Cs₇AuC₅₈ (P2/m, No. 10), wavelength: 633, thickness: 10
functional: GGA-PBEsol
a* value: 8
b* component in CIE L*a*b* color space: -11
CIE 1976 a,b chroma: 13
solar absorptivity of a planar surface: 62 %
T_vis (daylight, 10 nm thick film): 88 %
spectral width of the hyperbolic region: 1.19 eV